SrAs2O6 [P-31m] | r2SCAN+rVV10 | compression modulus 130 GPa
Ti₄Mn₂O [Fd3̄m] | DFT-r2SCAN | compression modulus 124 GPa
Mn₁₁IrPd₆ [Pmm2] | DFT-r2SCAN | compression modulus 124 GPa
Cu2CdMnIn2O6 [Pm] | r2SCAN+U | compression modulus 127 GPa
K₃Mn₅Al₂Ge₂O₁₈ [P2₁] | r2SCAN+rVV10 | compression modulus 75 GPa
TaFe₃Ir₄Sb₄ [P4̄3m] | DFT-r2SCAN | compression modulus 160 GPa
Pb₂TcO₄ [P4₂/mbc] | DFT-r2SCAN | compression modulus 59 GPa
Tl₂TeO₆ [P321] | r2SCAN+rVV10 | compression modulus 139 GPa
YSbSe [P4/nmm] | r2SCAN+D4 | compression modulus 76 GPa
Zr₃TaS₈ [R3̄m] | r2SCAN+rVV10 | compression modulus 40 GPa
Ca3InSbTe3 [Pm-3m] | r2SCAN+rVV10 | compression modulus 43 GPa
GeSb₄Se₄ [R3̄m] | r2SCAN+rVV10 | compression modulus 32 GPa
VCo₃Zn₂ [P3̄m1] | DFT-r2SCAN | compression modulus 164 GPa
Ge₂ON₂ [P1̄] | DFT-r2SCAN | compression modulus 196 GPa
Ti4Fe4Rh3Sn4 [P-43m] | DFT-r2SCAN | compression modulus 148 GPa
Mn₃Ni₂Be₂₀Al₅ [Imm2] | DFT-r2SCAN | compression modulus 132 GPa